Computed values

Within LDA on r2SCAN+rVV10 geometries, an unsupported 12-cation-layer (011) slab cleaved from ferroelectric o-Hf0.5Zr0.5O2 (Pca21) (polar c axis, layer-by-layer Hf/Zr ordering, no adsorbates) (remark: not checked against measurements; it may have no barrier to the lower form; only metastable) is found to have a vacuum level difference between the polar faces (positive minus negative) of -2.70 eV.
Within PBEsol on r2SCAN+rVV10 geometries, an isolated HfO2(101) slab of 6 cation layers cleaved from the bulk polar orthorhombic Pmn21 phase (Miller indices referred to the 3.4 × 5.1 × 3.8 Å cell, 1 H2O per face per 26 Å² surface cell, face labels follow the polarization of the film as cut) (remark: not checked against measurements; the film left that phase as it relaxed, and what it became depends on the search; sensitive to the arrangement of H) is found to have a vacuum level difference between the polar faces (positive minus negative) of -0.32 eV.